The (010) facet of Sr2Cu (Pnma) (8.6 Å slab) was studied in MACE-MPA-0 (machine-learned potential), where its E_surf equals 0.42 J/m2.
An atomically thin sheet of RhSbS3 was studied in LDA, where its calculated largest energy gap near the Fermi level equals 0.226 eV and its calculated gap between the highest occupied and lowest unoccupied levels equals 0.226 eV.